Crystal & Symmetry & Case & Theory & Remark & Result \\
\hline
In2MgN22P12 & No. 6 & - & DFT-HSE06 & - & theoretical band gap 4.5 eV \\
AcBaN4 & No. 12 & - & r²SCAN, from the Fermi surface & - & mean plasma frequency 2.40 eV \\
PbPd & No. 194 & (11-22) surface & DFT-r2SCAN & - & surface energy 0.7 J/m2 \\
Au3Sb4Sc2Y & No. 122 & - & DFT-HSE06 & - & theoretical band gap 0.8 eV \\
holmium monotelluride & No. 194 & - & DFT-r2SCAN & 4f moments left out & magnetic moment 0.0 μB/atom \\
Cs2Hg2Se6SiZn & No. 15 & - & DFT-r2SCAN & - & density 5.42 g/cm³; energy above competing phases 24 meV/atom; cohesive energy 2.77 eV/atom \\
CuO4Pt3 & No. 65 & - & r²SCAN+U & - & bulk modulus 191 GPa \\
Ti8NbGa2SbH3 & P4/mmm & (113) surface & DFT-PBEsol & - & surface energy 1.8 J/m2 \\
As8Be2Ga3InSn2 & No. 3 & (021) surface & DFT-r2SCAN & - & surface energy 0.7 J/m2 \\
yttrium tungstate & No. 15 & temperature: 300 & Boltzmann equation in r²SCAN & - & mean width of the phonons, as a share of their frequency, in r2SCAN at 300 K 2.9 %; share of the lattice thermal conductivity that is tunnelling between modes at 300 K by the Boltzmann equation in r2SCAN 26.59 % \\
Nb6Zr & No. 148 & - & DFT-r2SCAN & - & magnetic moment 0.0 μB/atom \\
Se2Ta3 & No. 139 & - & DFT-PBEsol & - & density 12.16 g/cm³; energy above competing phases 34 meV/atom; states at Fermi level 0.41 per eV per atom \\